DFT results

Ge4STe2Se in Pm; rVV10; K0 26 GPa
InGaAsBi in R3m, (11-20) face, 11.0 Å thick layer; GGA-PBEsol; electron affinity 4.08 eV
Ni, (111) face, 4.0 Å thick layer; PET-OMat-S (machine-learned potential); surface energy σ 2.02 J m-2 [measured: Ni (Fm-3m): mean surface energy 2.385 J/m² (high temperature, printed temperature unit doubtful)]
BiSbTe3 in R3m, 2D sheet, 1-layer; LDA; ionization potential 5.27 eV
ordered Hg0.5Zn0.5Se in P3m1; GGA-PBEsol; E_form -0.39 eV atom⁻¹
ordered Mg0.5Zn0.5O in R-3m, neutral vacancy on the oxygen sublattice (next to 6 Zn), 32 atoms per supercell; GGA-PBE; avg. 1NN radial relaxation around the defect (+ outward, − inward) -0.076 Å; max. displacement of host atoms 0.475 Å
fct FePt, (101) face, 13.1 Å thick layer; GGA-PBEsol; mean nearest-neighbor separation 2.622 Å; film thickness (nucleus to nucleus) 10.83 Å; minimum nearest-neighbour distance 2.607 Å
α-LiH2N in I-4, carbon substituting for nitrogen, 25% C substitution; HSEsol (remark: doubtful); theoretical widest DOS gap near the Fermi level EF 2.807 eV